DFT results

triclinic ordered Mg<sub>0.8</sub>Zn<sub>0.2</sub>S<sub>0.2</sub>Te<sub>0.6</sub>Se<sub>0.2</sub> (P1, no. 1) | LDA (remark: doubtful: it includes the strain energy of another functional's geometry) | mixing enthalpy with respect to P1 Mg<sub>4</sub>ZnSSe<sub>4</sub> and P1 Mg<sub>4</sub>ZnSTe<sub>4</sub> 8.119 meV atom⁻¹
Mg4ZnSTe2Se2 (P1) | LDA (remark: doubtful: it includes the strain energy of another functional's geometry) | mixing enthalpy with respect to P1 Mg<sub>4</sub>ZnSSe<sub>4</sub> and P1 Mg<sub>4</sub>ZnSTe<sub>4</sub> 11.54 meV atom⁻¹